Computed values

## HfZrO4 (Pc), F on O's site next to Y on Zr's site, polar orthorhombic phase, Hf and Zr in alternate (001) planes, charge -1, spin 1/2, on the O site with 1 Hf and 2 Zr at a mean 2.11 Å, about C1 symmetry, nucleus: Y with 7 O at 2.14 to 3.05 Å and 1 F at 2.34 Å, part of the defect, 4.01 Å from the atom with the most spin
HSE results
remark: hardly checked against measurements for such a metal; this charge is never the stable one; the isotropic part lacks core polarization
principal ⁸⁹Y hyperfine value (smallest in size): 0.05 MHz
principal ⁸⁹Y hyperfine value (middle in size): 0.13 MHz
principal ⁸⁹Y hyperfine value (largest in size): 0.20 MHz